Calculated properties

crystal	case	functional	remark	result
bilayer of α-In2Se3 (fourfold side up) on α-In2Se3 (fourfold side down) midway between AbBcA BaCcB and AbBcA CbAaC stacking	at +1% biaxial strain, sites lettered from the bottom, anions in capitals	HSE06-D3(BJ) on r2SCAN+rVV10 geometries	not checked against measurements; sensitive to the layer spacing, which this method didn't relax	energy measured from that of the AbBcA BaCcB stacking sequence 36.06 meV per unit cell
bilayer of α-In2Se3-type Ga2Se3 (fourfold side up) on α-In2Se3-type Ga2Se3 (fourfold side down) in AbBcA AcBbA stacking	sites lettered from the bottom, anions in capitals	optB86b-vdW	not checked against measurements; sensitive to the choice of valence shells	energy measured from that of the AbBcA BaCcB stacking sequence 87.00 meV per unit cell; interlayer spacing d (between the facing atomic planes) 3.823 Å
bilayer of α-In2Se3-type Ga2S3 (fourfold side up) on α-In2Se3-type Ga2S3 (fourfold side down) with its upper layer shifted 1/6 of the cell's long diagonal from AbBcA AcBbA stacking	sites lettered from the bottom, anions in capitals, AbBcA BaCcB is at 1/3	r2SCAN+rVV10	not checked against measurements	energy measured from that of the AbBcA BaCcB stacking sequence 41.02 meV per unit cell; interlayer spacing d (between the facing atomic planes) 3.439 Å; potential step (top vacuum minus bottom vacuum) 16.7 mV